First-principles data

Task: estimate the PBE+U result for BaMnO<sub>6</sub>SnSr (space group No. 156).
Answer: maximum site-projected spin moment 2.987 Bohr magnetons

Q: What does WC give for a free-standing 2D crystal of chromium tribromide (CrBr<sub>3</sub>) (+1.5% equibiaxial in-plane strain)?
A: The maximum site-projected spin moment is 3.257 Bohr magnetons.